First-principles data

- pre-reaction complex of the gas-phase reaction HfCl$_{4}$ + Si(OSiH$_{3}$)$_{3}$ → HfCl$_{3}$ + SiCl(OSiH$_{3}$)$_{3}$, doublet; second reactant: a molecular model of an E′ centre, which is a threefold Si with an unpaired electron; surface modeled: silica: PBE0-D3(BJ)//ωB97X-D3(BJ) (remark: not checked against measurements; strong spin-orbit coupling is left out) relative enthalpy at 298 K (vs. separated reactants) -53.8 kJ mol⁻¹
- clean TiN(100) surface, reaction Ru(C6H6)(chd) → Ru(chd)* + C6H6* (and then C6H6 leaves to the gas; Ru(C6H6)(chd) = (benzene)(1,3-cyclohexadiene)ruthenium), surface cell area 1.16 nm², p = 10 Pa: transition-state theory on optB88-vdW//r2SCAN+rVV10 (remark: r2SCAN+rVV10 missed its lab check on sticking probabilities; a higher saddle may lie on the way) log10 of the back-reaction rate constant in s⁻¹ at 250 °C 3.1, lg of the reactive collision probability at the surface at 250 °C 0.0
- substitutional Si at the Al site of the Σ5 (310)[001] symmetric tilt grain boundary in CsCl-type IrAl, areal solute density 1/0.85 nm⁻²: r²SCAN (remark: not checked against measurements) Rice-Wang change in work of separation per solute atom, solute at its most stable site on either fracture surface (negative if embrittling) -0.70 eV, change in the Griffith work of interfacial separation due to the solute (most stable site on either fracture surface) -0.13 J/m^2, E$_{seg}$^FS (substitutional in bulk IrAl → lowest-energy site on either fracture surface, negative = bound) -1.50 eV
- Ir(CH$_{2}$CHCH$_{2}$)$_{2}$* -> Ir(CH$_{2}$CHCH$_{2}$)(CH$_{2}$CCH$_{2}$)* + H* on IrSi(011) with Si termination, in the b < a < c setting: rev-vdW-DF2 (remark: this method puts whole depositions too far uphill) reaction energy for separately adsorbed reactants and products -0.31 eV
- single Fe adatom on a defect-free, free-standing h-BN monolayer, at the site where it adsorbs: r2SCAN+rVV10 net Bader charge of Fe 0.12 e, Hirshfeld moment on Fe 3.92 μB, net spin moment 4 μB, shortest Fe–N interatomic distance 2.20 Å, shortest Fe–B interatomic distance 2.44 Å
- amorphous Ga$_{2}$O$_{3}$, O atom (bonded to 3 Ga; 2.92 Å from the defect) at an O vacancy (charge 0; the missing O was bonded to 3 Ga; nearest metals Ga at 1.1 Å, Ga at 1.7 Å, Ga at 2.6 Å, Ga at 3.1 Å and Ga at 3.5 Å): LAK on r2SCAN geometries (remark: such values missed their lab check; a learned potential made the glass) ¹⁷O QCC (C_Q) 6.33 MHz
- AlMeCl2 adsorbed on hydroxylated anatase TiO2(001), with 4.7 terminal OH per nm², undissociated, 0.78 molecules/nm²: ωB97M-V//r2SCAN+rVV10 (remark: not checked against measurements; the real surface's reconstruction is left out; counts from the monomer, though the vapour can be largely dimers) electronic adsorption energy ΔE$_{ads}$, exothermic negative -1.88 eV
- ZB InAs, Sn atom occupying an In lattice site, in the q = +1 charge state: PBEsol (partly with r2SCAN force constants) + T-matrix (remark: not checked against measurements; the defect's scattering is probably a little low; a weak resonance can come from the cell's size; the host's gap nearly or wholly closes in this functional) resonance frequency for phonon scattering 2.2 THz
- amorphous phase of InGaZnO$_{4}$ (270 K/ps quench), O vacancy (charge +1; the missing O was bonded to 1 In and 2 Ga; nearest metals Ga at 1.5 Å, Ga at 1.7 Å, In at 2.4 Å, In at 3.4 Å and In at 3.7 Å): HSE06 (remark: not checked against measurements; a learned potential made the glass) E(q) − [E(q+1) + E(q−1)]/2 (positive means charge state q is never stable) 1.21 eV
- F atom loss from gaseous OsOF$_{2}$ to form OsOF: CCSD(T)//ωB97X-D3(BJ) (remark: not checked against measurements; some of this molecule's thresholds have a large triples correction) ΔE$_{diss}$(0 K) 4.75 eV
- P substituting for Al at the Σ5 (210)[001] symmetric tilt grain boundary in L1_2-Al$_{3}$Sc, areal solute density 1/1.12 nm⁻²: PBEsol (remark: not checked against measurements) solute binding energy at the most stable site relative to a substitutional site in bulk Al$_{3}$Sc, negative if bound -0.88 eV
- loss of one H atom from adsorbed CH$_{3}$C(CH)OH to the Ru(0001) surface, leaving CH$_{3}$C(C)OH* and H*: rev-vdW-DF2 (remark: not checked against measurements) reaction energy for separately adsorbed reactants and products -0.46 eV
- amorphous SiO$_{2}$ surface at a coverage of 4.1 OH per nm², surface O atom (bonded to Si, and to S of the adsorbate; accepting an H bond from O; 0.9 Å below the adsorbate-free surface's top heavy atom) beside reacted SO2 (inserted into a surface Si-O bond), coverage 0.69 × 10¹⁴ cm⁻²: r2SCAN+rVV10 (remark: one small patch, and a learned potential made the glass; the surface is metastable, as it has a lower form; other products may be lower) bonded O–Si distance 1.68 Å, bond length between surface O and adsorbate S 1.63 Å, H-to-acceptor distance in the hydrogen bond received from oxygen 2.00 Å
- a free-standing (001) film of 6 cation layers cut from monoclinic (P21/c) ZrO2, with 1 × (O replaced by 2 Cl) on each face per 27 Å² cell: r2SCAN on r2SCAN+rVV10 geometries (remark: not checked against measurements) E$_{surf}$ (mean of both faces, relative to the crystal and free HCl and H2O at 0 K) 0.64 J/m^2, E$_{rel}$ w.r.t. bulk monoclinic P21/c, HCl(g) and H$_{2}$O(g) at 0 K 178.4 meV per cation, E$_{sub}$ per substitution of 2 Cl for one O on the pristine slab, using HCl and producing H$_{2}$O (negative when energetically favoured) -1.577 eV, vacuum-level difference ΔE$_{vac}$ between the two sides (absolute value) 0.00 eV
- isolated Cl⁰–Tc⁰ atom pair, head-on impact, CM-frame energies, lowest electronic state obtained: scalar-relativistic ωB97M-V (remark: not checked against measurements) distance of closest approach at 1 eV 1.703 Å, distance of closest approach at 3 eV 1.638 Å, distance of closest approach at 10 eV 1.494 Å, distance of closest approach at 30 eV 1.280 Å, distance of closest approach at 100 eV 1.020 Å, distance of closest approach at 300 eV 0.794 Å
- aqueous-phase conversion of [SiO(OH)$_{3}$]⁻ to [Si(C$_{3}$H$_{4}$O$_{3}$)(OH)$_{3}$]⁻ by C$_{3}$H$_{6}$O$_{3}$ with release of H$_{2}$O, ligand, in any protonation state: L-lactate: ωB97M-V/SMD//B3LYP-D4 with no outer waters (remark: not checked against measurements, and ωB97M-V/SMD's mean absolute error on binding constants is 8.1 log units) log K at 25 °C 10.0, standard reaction Gibbs energy at 25 °C -57.2 kJ mol⁻¹